{"compound": "Pb2Br3F", "space_group": "C2/m", "method": "r2SCAN shifted to the HSE06 gap + spin-orbit coupling", "refractive index for 589 nm light polarised parallel to the b-axis": 2.32, "refractive index at 589 nm at 5° to the c axis": 2.33, "refractive index at 589 nm for light polarized almost perpendicular to the bc plane": 2.34}
{"compound": "K3Mo4O13F·3H2O", "space_group": "P-1, No. 2", "method": "r2SCAN shifted to the HSE06 gap", "refractive index at 589 nm at 30° to the c axis": 1.90, "principal refractive index at 589 nm (59° from b)": 1.93, "principal refractive index at 589 nm (31° from b)": 1.95}
{"compound": "FeGe2F6", "space_group": "C2/c, No. 15", "method": "r2SCAN+U+rVV10 shifted to the HSE06 gap", "n(589 nm) for E ⊥ bc": 1.79, "refractive index for 589 nm light polarised parallel to the b-axis": 1.83, "RI at 589 nm (along c)": 2.66}
{"compound": "Ba(SCN)Cl", "space_group": "P2_1/m, No. 11", "method": "r2SCAN shifted to the HSE06 gap", "refractive index at 589 nm at 25° to the c axis": 1.73, "refractive index for 589 nm light polarised parallel to the b-axis": 1.74, "n(589 nm) at 15° from the a axis": 2.18}
{"compound": "C10H15Cl2CrO", "space_group": "P-1", "method": "r2SCAN+rVV10 shifted to the HSE06 gap", "principal refractive index at 589 nm (14° from b)": 1.81, "refractive index at 589 nm at 32° to the c axis": 1.84, "n(589 nm) at 32° from the a axis": 1.90}
{"compound": "In2ZrF6", "space_group": "P-3m1, No. 164", "method": "r2SCAN shifted to the HSE06 gap", "ordinary refractive index at 589 nm": 2.29, "RI at 589 nm (along c)": 1.69}
{"compound": "C26H20N2O4S4", "space_group": "P-1, No. 2", "method": "r2SCAN+rVV10 shifted to the HSE06 gap", "principal refractive index at 589 nm (47° from b)": 1.73, "n(589 nm) at 24° from the a axis": 2.92, "refractive index at 589 nm at 40° to the c axis": 2.76}
{"compound": "TlSrTiBr6", "space_group": "Cc, No. 9", "method": "r2SCAN+U+rVV10 shifted to the HSE06 gap", "refractive index at 589 nm at 18° to the c axis": 2.06, "n(589 nm) at 19° from the a axis": 2.11, "refractive index for 589 nm light polarised parallel to the b-axis": 2.12}
{"compound": "K2TlPdF6", "space_group": "C2/m, No. 12", "method": "r2SCAN shifted to the HSE06 gap", "refractive index for 589 nm light polarised parallel to the b-axis": 1.91, "n(589 nm) at 11° from the a axis": 1.92, "refractive index at 589 nm at 19° to the c axis": 2.04}
{"compound": "RbTlI2", "space_group": "R-3m, No. 166", "method": "r2SCAN+rVV10 shifted to the HSE06 gap", "ordinary refractive index at 589 nm": 2.08, "RI at 589 nm (along c)": 2.05}
{"compound": "AuInTe2", "space_group": "Pbcn, No. 60", "method": "r2SCAN+rVV10 shifted to the HSE06 gap", "index of refraction for a-polarized light (589 nm)": 3.86, "refractive index for 589 nm light polarised parallel to the b-axis": 3.85, "RI at 589 nm (along c)": 3.78, "experiment": "AuInTe2 (amorphous): refractive index 3.8 (film, at 650 nm)"}
{"compound": "C12H8Br2CoN4", "space_group": "Pnnm, No. 58", "method": "r2SCAN+rVV10 shifted to the HSE06 gap", "index of refraction for a-polarized light (589 nm)": 1.89, "refractive index for 589 nm light polarised parallel to the b-axis": 2.00, "RI at 589 nm (along c)": 1.62}
{"compound": "YWN3", "space_group": "Cmcm, No. 63", "method": "r2SCAN shifted to the HSE06 gap", "index of refraction for a-polarized light (589 nm)": 2.98, "refractive index for 589 nm light polarised parallel to the b-axis": 2.70, "RI at 589 nm (along c)": 2.99}
{"compound": "C6H20CuNiO16", "space_group": "P-1, No. 2", "method": "r2SCAN+U+rVV10 shifted to the HSE06 gap", "refractive index at 589 nm at 43° to the c axis": 1.46, "n(589 nm) at 42° from the a axis": 1.58, "principal refractive index at 589 nm (41° from b)": 1.63}
{"compound": "Rb2PoBr2Cl4", "space_group": "I4/m, No. 87", "method": "r2SCAN+rVV10 shifted to the HSE06 gap", "ordinary refractive index at 589 nm": 2.01, "RI at 589 nm (along c)": 2.18}
{"compound": "Rb3AmF8", "space_group": "I4/mmm", "method": "r2SCAN shifted to the HSE06 gap", "ordinary refractive index at 589 nm": 1.61, "RI at 589 nm (along c)": 1.64}
{"compound": "Eu2SeI2", "space_group": "R-3m", "method": "r2SCAN+rVV10 shifted to the HSE06 gap", "ordinary refractive index at 589 nm": 2.70, "RI at 589 nm (along c)": 2.59}
{"compound": "Na3PmTb2Se6", "space_group": "C2/m, No. 12", "method": "r2SCAN+rVV10 shifted to the HSE06 gap", "refractive index along c* at a wavelength of 589 nm": 2.42, "index of refraction for a-polarized light (589 nm)": 2.61, "refractive index for 589 nm light polarised parallel to the b-axis": 2.61}
{"compound": "Cs2CaMgSb2", "space_group": "P-4m2, No. 115", "method": "r2SCAN+rVV10 shifted to the HSE06 gap", "ordinary refractive index at 589 nm": 3.11, "RI at 589 nm (along c)": 3.03}
{"compound": "LaTiSbO6", "space_group": "Pna2_1, No. 33", "method": "r2SCAN shifted to the HSE06 gap", "index of refraction for a-polarized light (589 nm)": 2.09, "refractive index for 589 nm light polarised parallel to the b-axis": 2.13, "RI at 589 nm (along c)": 2.18}
{"compound": "RaRu2O6", "space_group": "P-31m", "method": "r2SCAN shifted to the HSE06 gap", "ordinary refractive index at 589 nm": 3.12, "RI at 589 nm (along c)": 2.38}
{"compound": "ZnV3O(PO4)3", "space_group": "P21", "method": "r2SCAN+U shifted to the HSE06 gap", "refractive index at 589 nm at 28° to the c axis": 1.82, "n(589 nm) at 39° from the a axis": 1.96, "refractive index for 589 nm light polarised parallel to the b-axis": 2.03}
{"compound": "NaV4O8", "space_group": "Cm, No. 8", "method": "r2SCAN+U shifted to the HSE06 gap", "refractive index at 589 nm at 58° to the c axis": 2.02, "refractive index for 589 nm light polarised parallel to the b-axis": 2.37, "n(589 nm) at 15° from the a axis": 3.07}
{"compound": "C15H14CuIN6O2", "space_group": "P-1, No. 2", "method": "r2SCAN+rVV10 shifted to the HSE06 gap", "refractive index at 589 nm at 28° to the c axis": 1.71, "principal refractive index at 589 nm (17° from b)": 2.00, "n(589 nm) at 58° from the a axis": 2.05}